| compound | space group | system | functional | remark | result |
|---|---|---|---|---|---|
| orthorhombic MoN | Pnma | Sn diffusion by exchange with a vacancy, on Mo's site, paired with a vacancy of Mo, axes b < c < a | optB86b-vdW on r2SCAN geometries | the same calculation in r2SCAN missed its lab check; the perfect host can distort, which makes this less sure; a structure wasn't relaxed in its final electronic state | Q at fixed vacancy concentration 2.01 eV |
| m-HfO<sub>2</sub> | - | Y dopant on a Hf site paired with an Y dopant on a Hf site (Y<sub>Hf</sub>–Y<sub>Hf</sub>), charge -1, spin 1/2, about C1 symmetry, nucleus: Hf with 7 O at 2.05 to 2.21 Å, 2.09 Å from the atom with the most spin | PBEsol on HSE06 geometries | a lower, rearranged state exists; the isotropic part lacks core polarization | Hf-177 isotropic HFCC -15.7 MHz; dipolar ¹⁷⁷Hf hyperfine coupling constant T (A∥ = a<sub>iso</sub> + 2T) -0.41 MHz |
| 4H-SiC | P6<sub>3</sub>mc | Mg dopant on a Si site paired with a vanadium dopant on a Si site, 4H polytype, charge 0, spin 1/2, on the hexagonal site of Si and the quasi-cubic site of Si, about C1 symmetry, nucleus: Si with 4 C at 1.85 to 1.89 Å, 1.85 Å from the atom with the most spin, the higher in isotropic coupling's size of 2 such | DD-PBE0 on HSE06 geometries | - | atomic spin population (Voronoi partitioning) 0.007 electrons |
| amorphous In-Zn oxide (In:Zn = 1:2) | - | In atom (bonded to 5 O; to 6 O without the defect; 2.22 Å from the defect) at an O vacancy (charge 0; the missing O was bonded to 1 In and 3 Zn; nearest metals Zn at 1.7 Å, Zn at 1.8 Å, In at 2.2 Å, Zn at 2.7 Å and In at 3.0 Å) | HSE06 on r2SCAN geometries | such values missed their lab check, which had only other elements; a learned potential made the glass; it may ionize in a larger cell; includes a lasting rearrangement of the glass | C_Q (e²qQ/h) of ¹¹⁵In -122 MHz |
| zinc-blende Si<sub>0.5</sub>Ge<sub>0.5</sub> | - | vanadium in an interstitial position, an ordered alloy, charge +2, spin 3/2, about Td symmetry, nucleus: Si with 4 Ge at 2.39 to 2.40 Å, 4.62 Å from the atom with the most spin, mean of 12 alike | r2SCAN on HSE06 geometries | - | atomic spin population (Voronoi partitioning) -0.003 electrons |
| gaseous W(CO)4(PMe3) | - | name: tetracarbonyl(trimethylphosphine)tungsten | G0W0@ωB97X-D3(BJ)//ωB97X-D3(BJ) | not checked against measurements | BE of occupied level 7 (levels counted from the highest, degeneracies grouped) 14.2 eV; BE of occupied level 8 (levels counted from the highest, degeneracies grouped) 14.3 eV; BE of occupied level 9 (levels counted from the highest, degeneracies grouped) 14.4 eV; BE of occupied level 10 (levels counted from the highest, degeneracies grouped) 14.7 eV; BE of occupied level 11 (levels counted from the highest, degeneracies grouped) 14.7 eV; BE of occupied level 12 (levels counted from the highest, degeneracies grouped) 15.1 eV |
| In-Ga-Zn oxide (amorphous, 5:1:3 metal atomic ratio) | - | O atom (bonded to 4 In; to 3 In without the defect; 3.42 Å from the defect) at an O vacancy holding one H (charge -1; as H on metal; the missing O was bonded to 4 In; nearest metals In at 1.7 Å, In at 1.8 Å, In at 2.2 Å, In at 2.4 Å and Zn at 3.2 Å) | r2SCAN meta-GGA | such values missed their lab check; a learned potential made the glass; it may ionize in a larger cell; metals trap two of the electrons, and in HSE06 such forms are almost never as stable as charge +1 | ¹⁷O quadrupole coupling C_Q (eQV_zz/h) 3.03 MHz; η (EFG) 0.82 |
| reaction Ru(dmbd)(CO)3* → Ru(dmbd)(CO)2* + CO* on Ru(0001) precovered with 10.1 H per nm² | - | 1.59 nm² cell, dmbd: 2,3-dimethylbutadiene | rev-vdW-DF2 | this method missed its lab check on clean surfaces' barriers; a ligand is bound by another atom than usual; the search may have missed a lower arrangement of the layer | barrier height from the adsorbed reactant to the transition state 0.16 eV |
| indium on the hafnium site near the interface of a-HfO<sub>2</sub> on a-InGaZnO<sub>4</sub> | - | 2.1 Å into the amorphous HfO2 from interface 1, at a site bonded to 7 O, Fermi level at the VBM of amorphous InGaZnO4, against tetragonal In and hcp Hf | HSE06 hybrid DFT | one site in one model; a hybrid's energy for a metal is a doubtful reference; not checked against measurements | defect formation energy in charge state +1 5.79 eV; defect formation energy in charge state 0 7.77 eV; defect formation energy in charge state -1 9.09 eV |
| amorphous indium gallium oxide with an atomic In:Ga ratio of 1:1 | - | O atom (neighbours Ga at 2.01 Å (which has 5 O), Ga at 2.02 Å (5 O), In at 2.22 Å (6 O), In at 2.25 Å (4 O); 4.38 Å from the defect) at an O vacancy holding one H (charge 0; as H on metal; the missing O was bonded to 1 In and 2 Ga; nearest metals In at 2.1 Å, Ga at 2.1 Å, Ga at 2.2 Å, Ga at 3.1 Å and In at 3.4 Å) | r2SCAN meta-GGA | not checked against measurements; a learned potential made the glass; this form is never the stable one in HSE06 | one-third of the trace of the ¹⁷O hyperfine tensor -42.1 MHz; ¹⁷O HFC tensor principal value of least magnitude -31.5 MHz; intermediate-magnitude principal value of the ¹⁷O hyperfine tensor -31.7 MHz; principal ¹⁷O hyperfine coupling constant of largest magnitude -63.2 MHz |
| gas-phase ligand-exchange TS for Nb(CH<sub>3</sub>)<sub>3</sub>Cl<sub>2</sub> + BH<sub>3</sub> → NbH(CH<sub>3</sub>)<sub>2</sub>Cl<sub>2</sub> + BH<sub>2</sub>CH<sub>3</sub> | - | singlet path | ωB97X-D3(BJ) | - | length of the Nb-C bond being cleaved 2.17 Å; Mayer bond index of the breaking Nb···C bond 1.06; length of the B-H bond being cleaved 1.20 Å; Mayer bond index of the breaking B···H bond 0.91; length of the forming Nb–H bond 2.77 Å; MBO(Nb···H) for the bond being formed 0.07 |
| amorphous In-Ga-Zn oxide (In:Ga:Zn = 1:3:6) | - | Zn atom (with a share of the trapped electrons; neighbours O at 2.02, 2.02 and 2.08 Å; nearest metal Ga at 2.46 Å; 1.74 Å from the defect) at an O vacancy (charge 0; the missing O was bonded to 1 Ga and 3 Zn; nearest metals Ga at 1.4 Å, Zn at 1.7 Å, Zn at 1.8 Å, Zn at 2.5 Å and Zn at 3.5 Å) | r2SCAN meta-GGA | not checked against measurements; a learned potential made the glass; with the core hole its sign may differ | initial-state chemical shift of the Zn 1s binding energy from its mean in the defect-free film 0.73 eV; initial-state chemical shift of the Zn 1s XPS binding energy from the same atom's defect-free value 0.70 eV |
| monoclinic ZrO<sub>2</sub> | P2<sub>1</sub>/c | Si dopant on a Zr site paired with a Ti dopant on a Zr site (Si<sub>Zr</sub>–Ti<sub>Zr</sub>), charge +1, spin 1/2, about C1 symmetry, nucleus: Zr with 7 O at 2.04 to 2.27 Å, 2.24 Å from the atom with the most spin | HSE06 hybrid DFT | a lower, rearranged state exists | e²qQ/h (⁹¹Zr) 19.9 MHz; quadrupole asymmetry parameter 0.76; atomic spin population (Voronoi partitioning) -0.004 electrons; atomic s spin population ρ<sub>s</sub> (PAW sphere) -0.001 electrons; d-orbital spin population in the atom's PAW sphere -0.003 electrons |
| first intermediate in the aqueous cleavage of the Si-Si bond of Si(OH)3-SiH2F (a cluster model of silicon) by HF | - | 3 further explicit waters, etchant at 1 mol/L, associative path; at this point: adduct | ωB97M-V/SMD//B3LYP-D4 | - | Si-Si WBO (bond to leaving group) 0.85; q<sub>IAO</sub>(central Si) 1.54 e; net atomic charge of the leaving Si from IAO population analysis 0.78 e; Si-F Wiberg bond order (new bond) 0.43 |
| B3 AlP | - | Mg in an interstitial position (Mg<sub>i</sub>), charge +2 | HSE06 hybrid DFT | - | on-site IFC of Mg (isotropic) 9.9 eV/Å² |
| amorphous gallium zinc oxide with an atomic Ga:Zn ratio of 1:5 | - | Zn atom (bonded to 4 O; 3.16 Å from the defect) at an O vacancy with one H 2.3 Å away (charge -1; as H on metal; the missing O was bonded to 2 Ga and 1 Zn; the metals nearest to the vacant site are Ga at 1.6 Å, Ga at 1.8 Å, Zn at 2.5 Å, Zn at 2.9 Å and Zn at 3.3 Å) | r2SCAN meta-GGA | not checked against measurements; a learned potential made the glass; metals trap two of the electrons, and in HSE06 such forms are almost never as stable as charge +1; without the cell's charged background, about 0.2 eV higher per unit of positive charge; with the core hole its sign may differ | initial-state chemical shift of the Zn 1s binding energy from its mean in the defect-free film -0.17 eV; initial-state chemical shift of the Zn 1s XPS binding energy from the same atom's defect-free value -0.06 eV |